Computed values

| compound | space group | system | method | remark | result |
|---|---|---|---|---|---|
| orthorhombic Co$_7$Fe | Cmmm | - | MEAM (force field) | - | Hill shear modulus 83.67 GPa; E$_{VRH}$ 220.8 GPa; relative energy E$_{rel}$ (reference: Fm-3m structure) -0.47 meV per atom; Poisson's ratio ν$_H$ in the Hill approximation 0.319; longitudinal wave speed c$_L$ in a polycrystal 6.024 km/s; polycrystalline transverse sound velocity 3.103 km/s |
| ZrTiMoN3 | I4mm | - | MACE-MPA-0 (machine-learned potential) | - | Hill shear modulus 101.8 GPa; E$_{VRH}$ 268.9 GPa; elastic stiffness constant C$_{11}$ 443.0 GPa; elastic stiffness constant C$_{12}$ 253.4 GPa; elastic stiffness constant C$_{13}$ 149.1 GPa; elastic stiffness constant C$_{33}$ 324.8 GPa |
| HfS2 | - | sheet | DFT-r2SCAN | - | orientationally averaged effective hole mass (harmonic average) 0.269 m0 |
| cubic TiSi (titanium monosilicide) | P2$_1$3 | - | DFT-r2SCAN | - | average DOS within approximately ±0.2 eV of the Fermi level 0.867 states/eV per atom |
| rhombohedral Pb$_4$STe$_3$ | R-3m | +3% (0001) biaxial strain | DFT-PBEsol | - | computed energy band gap 0.18 eV |
| hexagonal NbZrGe$_2$ | P-6m2 | under an applied pressure of 5 GPa | DFT-r2SCAN | - | volume 18.6 Å³ per atom |
| rhombohedral BaNiF$_6$ (barium hexafluoronickelate(IV)) | R-3m | +1.5% (0001) biaxial strain | DFT-r2SCAN | doubtful | effective mass of electrons 2.26 m0 |
| LaCrO₄ | No. 15 | with the lattice vectors of LaMoO₄ | vdW-DF2 | - | average DOS within approximately ±0.4 eV of the Fermi level 0.362 states/eV per atom; degree of spin polarisation around E$_F$ 95.06 %; largest local spin magnetic moment μ$_{spin}$ 0.878 μB |
| cubic VRbN$_2$ | Fd-3m | - | DFT-PBEsol | without LO-TO splitting | highest optical phonon frequency at Γ 1071 1/cm |
| TiV2CrN4 | R3m | - | PET-OMat-S (machine-learned potential) | - | volume 9.0 Å³ per atom |
| monoclinic Ag$_7$V$_5$ | C2/m | with the lattice vectors of V$_5$Pd$_7$ | DFT-PBEsol | doubtful | computed energy band gap 0.00 eV |
| tetragonal Ni$_2$Pt$_2$Co$_3$Mn | P-4m2 | - | r2SCAN+rVV10 | - | computed energy band gap 0.00 eV |
| tetragonal CuBaTe$_2$ | P4/nmm | +1% biaxial strain in (001), no Poisson relaxation | DFT-r2SCAN | - | computed energy band gap 0.00 eV |
| trigonal PtFe$_2$Mn$_3$ | P3m1 | - | DFT-PBEsol | not the ground state; doubtful | formation energy 0.07 eV/atom |
| BaSrCuAsO | Pm | Pm order with 57% unlike pairs | DFT-HSE06 | - | volume 23.0 Å³ per atom |
| orthorhombic Ga$_3$In$_5$As$_8$ | Pmm2 | Pmm2 ordering, 38% unlike pairs | optB88-vdW | doubtful: it includes the strain energy of another functional's geometry | formation energy -0.25 eV/atom |
| NaHSe | C2/m | - | N12 | doubtful | k (193 nm) 0.913 |
| Th4N2Sb2SO | C222 | on the lattice of Th4N2Bi2SO | DFT-r2SCAN | - | computed minimum direct band gap 0.617 eV |
| tetragonal Ga$_2$Hf$_3$ | P4/mbm | - | HISS | - | computed energy band gap 0.00 eV |
| K2Li2MoO4 | C2/m | - | HISS | - | magnetization M 0.22 Bohr magnetons per atom |
| Rh (elemental rhodium) | - | - | revTPSS | - | average DOS within approximately ±0.2 eV of the Fermi level 1.274 states/eV per atom; average band velocity magnitude at E$_F$ 6.228 10⁵ m/s |
| tetragonal CdZnRb$_2$As$_2$ | P-4m2 | - | PET-OMat-S (machine-learned potential) | - | incompressibility 20 GPa |
| rhombohedral Sn$_2$Pd$_3$Ag$_3$ | R3m | shear strain of +6.75% between the [0001] and [1-100] directions | DFT-PBEsol | - | average DOS within approximately ±0.2 eV of the Fermi level 0.324 states/eV per atom; strain energy E$_s$ 5.669 meV per atom; shear stress component 1.608 GPa |
| CdHgZn2S4 | I-42m | - | DFT-r2SCAN | - | volume 22.5 Å³ per atom |
| trigonal RuFeZrSr$_3$O$_9$ | P3m1 | - | mBEEF | - | magnetization M 0.27 Bohr magnetons per atom |
| orthorhombic Cu$_2$RhSc$_3$Ge$_3$ | Amm2 | - | DFT-PBEsol | - | volume 15.8 Å³ per atom |
| tetragonal Ga$_2$Mn | P4/mmm | - | DFT (LDA) | - | formation energy -0.19 eV/atom |
| SO3 | P21/c | - | r2SCAN+D3(BJ) | - | computed minimum direct band gap 6.233 eV |
| orthorhombic ZnCdSeTe | Pmm2 | - | PBEsol+D3(BJ)+U | - | computed minimum direct band gap 0.758 eV |
| orthorhombic Cu$_8$CoTi$_7$ | Pmm2 | - | EAM (force field) | - | minimum optical phonon frequency ω$_{min}$ at the Γ point (imaginary modes negative) 34.71 1/cm |
| tetragonal ZnAu$_5$Na | I-4m2 | - | MACE-MPA-0 (machine-learned potential) | - | volume 19.2 Å³ per atom |
| hexagonal ZnIrLa | P-62m | - | DFT-HSE06 | doubtful: it includes the strain energy of another functional's geometry | formation energy -0.68 eV/atom |